Computed values

Q: What does r²SCAN give for an In atom (bonded to 4 O; to 5 O without the defect; 2.42 Å from the defect) at an O vacancy (charge +2; the missing O was bonded to 1 In, 2 Ga and 1 Zn; nearest metals In at 2.4 Å, Ga at 2.5 Å, Zn at 2.5 Å, Ga at 2.7 Å and Ga at 3.3 Å) in reduced-density amorphous InGaZnO4 (ρ = 5.53 g cm⁻³) (remark: not checked against measurements; a learned potential made the glass; without the cell's charged background, about 0.2 eV higher per unit of positive charge; with the core hole its sign may differ)?
A: The initial-state ΔBE(In 1s) vs. the In mean in the defect-free film is 0.37 eV and the initial-state chemical shift of the In 1s XPS binding energy from the same atom's defect-free value is 0.50 eV.